{"compound": "ferroelectric orthorhombic hafnium oxide", "system": "nearest-neighbor Mg_{Hf}–C_{O} pair, charge +1, at a 3-fold site of O, C1 symmetry, local vibrational mode: the highest of 2", "method": "r2SCAN", "share of the mode's kinetic energy (on the defect's C)": 0.69, "share of the mode's kinetic energy (on an O 1.40 Å from the defect's C)": 0.22, "share of the mode's kinetic energy (on an O 1.42 Å from the defect's C)": 0.07}
{"compound": "gallium nitride (GaN)", "system": "nearest-neighbor Beᵢ–B_{Ga} pair, charge +2, Cs symmetry, local vibrational mode: the 8th highest of 13, mostly of atoms other than the defect's B and Be, in a phonon gap", "method": "r2SCAN", "share of the mode's kinetic energy (on an N 1.55 Å from the defect's B)": 0.41, "share of the mode's kinetic energy (on an N 1.56 Å from the defect's B)": 0.36, "share of the mode's kinetic energy (on the defect's Be)": 0.08, "share of the mode's kinetic energy (on an N 1.64 Å from the defect's Be)": 0.04}
{"compound": "β-silicon carbide", "system": "Nᵢ, 3C polytype, charge 0, C2v symmetry, local vibrational mode: the 4th highest of 4, in a phonon gap", "method": "r2SCAN", "share of the mode's kinetic energy (on a nearby Si, the higher in share of 2 such)": 0.06, "share of the mode's kinetic energy (on a nearby Si, the lower in share of 2 such)": 0.06}
{"compound": "indium phosphide (InP)", "system": "nearest-neighbor P_{In}–Cd_{In} pair, charge +1, Cs symmetry, local vibrational mode: the 2nd highest of 9 found about its light atoms", "method": "r2SCAN", "remark": "further local modes may be missing", "share of the mode's kinetic energy (on the defect's P)": 0.59, "share of the mode's kinetic energy (on a P 2.27 Å from the defect's P, the highest in share of 3 such)": 0.15, "share of the mode's kinetic energy (on a P 2.27 Å from the defect's P, the 2nd highest in share of 3 such)": 0.09, "share of the mode's kinetic energy (on a P 2.27 Å from the defect's P, the 3rd highest in share of 3 such)": 0.07, "share of the mode's kinetic energy (on a P 2.23 Å from the defect's P)": 0.03, "angle of the motion from a ⟨110⟩ direction (for the defect's P) [degrees]": 26}
{"compound": "gallium phosphide (GaP)", "system": "nearest-neighbor Hᵢ–N_{P} pair, charge -1, C2v symmetry, local vibrational mode: the 5th highest of 6", "method": "r2SCAN", "remark": "the cell may be too small", "share of the mode's kinetic energy (on the defect's N)": 0.89, "share of the mode's kinetic energy (on the defect's H)": 0.03, "angle of the motion from a ⟨100⟩ direction (for the defect's N) [degrees]": 0}
{"compound": "gallium arsenide (GaAs)", "system": "nearest-neighbor C_{As}–As_{Ga} pair, charge +1, C3v symmetry, local vibrational mode: the highest of 2, 2-fold degenerate", "method": "r2SCAN", "share of the mode's kinetic energy (on the defect's C)": 0.94}
{"compound": "germanium (Ge)", "system": "nearest-neighbor N_{Ge}–C_{Ge} pair, at the measured lattice, charge -1, C3v symmetry, local vibrational mode: the highest of 3, 2-fold degenerate", "method": "r2SCAN", "remark": "the cell may be too small", "share of the mode's kinetic energy (on the defect's C)": 0.93, "share of the mode's kinetic energy (on a Ge 1.95 Å from the defect's C, the highest in share of 3 such)": 0.02, "share of the mode's kinetic energy (on a Ge 1.95 Å from the defect's C, the 2nd highest in share of 3 such)": 0.02, "share of the mode's kinetic energy (on a Ge 1.95 Å from the defect's C, the 3rd highest in share of 3 such)": 0.02}